Calculated properties

HSE06 predicts that CoHf₄Zr [P4/mmm] has a N(E) within ~0.2 eV of EF of 0.771 states/eV per atom.